First-principles data

r²SCAN run on B2 RhAl in Pm-3m, Sb substituting for Al, 1 in 16 finished: lattice constant a = 2.999 Å, mean distance from the doped site to its 8 nearest neighbours = 2.624 Å, change in volume per atom = 2.124 %
GGA-PBEsol run on Al4Co3Mn in P4/mmm finished: lattice constant a = 2.818 Å, lattice constant c = 11.63 Å, density = 6.105 g/cm³, mean distance to the nearest neighbour = 2.455 Å, shortest distance between two atoms = 2.441 Å
rVV10 run on 2H-CrS2, Bi-on-Cr substitution (Bi_Cr), 1/8 substitution finished: lattice constant a = 3.231 Å, lattice constant c = 11.98 Å, mean distance from the doped site to its 6 nearest neighbours = 2.608 Å, change in volume per atom = 7.378 %
GGA-PBEsol run on Ce5Si3 in I4/mcm, Sn substituting for Si (10-fold site), 1 in 12 finished: lattice constant a = 7.685 Å, lattice constant c = 12.64 Å, mean distance from the doped site to its 10 nearest neighbours = 3.187 Å, change in volume per atom = 1.826 %
r²SCAN run on Al3GePd3Pt in R3 finished: lattice constant a = 6.934 Å, lattice constant c = 8.413 Å
r²SCAN run on CaInN in P4/nmm finished: lattice constant a = 3.653 Å, lattice constant c = 8.208 Å, density = 5.121 g/cm³, mean distance to the nearest neighbour = 2.165 Å, shortest distance between two atoms = 2.069 Å
r²SCAN run on VCo3Si5 in I-4m2 finished: lattice constant a = 3.762 Å, lattice constant c = 16.21 Å
HSE run on BaCdO7P2 in P-1 finished: lattice constant a = 5.681 Å, lattice constant b = 7.090 Å, lattice constant c = 7.691 Å
r²SCAN run on AgPt2Zr in I4/mmm, Ga-on-Pt substitution (Ga_Pt), 1/16 substitution finished: lattice constant a = 4.100 Å, lattice constant c = 8.012 Å, mean distance from the doped site to its 12 nearest neighbours = 2.875 Å, change in volume per atom = 0.258 %
HSE run on InGa2P3 in C2/m finished: lattice constant a = 13.34 Å, lattice constant b = 3.940 Å, lattice constant c = 11.28 Å, density = 4.326 g/cm³, mean distance to the nearest neighbour = 2.319 Å, β of the conventional cell = 116.0 °
r²SCAN run on InLaPd6 in P4/mmm finished: lattice constant a = 4.140 Å, lattice constant c = 8.078 Å
r²SCAN run on SiSn3Zr5 in P63/mcm finished: lattice constant a = 8.676 Å, lattice constant c = 5.877 Å
r2SCAN+D3(BJ) run on beta-GaS in P63/mmc, Sc substituting for Ga, 1 in 16 finished: lattice constant a = 3.606 Å, lattice constant c = 15.58 Å, mean distance from the doped site to its 4 nearest neighbours = 2.477 Å, change in volume per atom = 1.888 %
HSE run on CuGeSe7Y3 in P63 finished: lattice constant a = 10.28 Å, lattice constant c = 6.115 Å; vs experimental value: a = 10.237, c = 6.057 Å (hexagonal)
r²SCAN run on Mg3CdS4 in P-43m, Tl substituting for Cd, 1 in 8 finished: lattice constant a = 5.730 Å, mean distance from the doped site to its 4 nearest neighbours = 2.731 Å, change in volume per atom = 0.852 %
r2SCAN+D3(BJ) run on Pt2S10Sn3 in C2/m, Cl-on-S substitution (Cl_S) (site 1 of 5), 1/30 substitution finished: lattice constant a = 13.23 Å, lattice constant b = 3.621 Å, lattice constant c = 13.63 Å, mean distance from the doped site to its 3 nearest neighbours = 2.738 Å, change in volume per atom = -0.332 %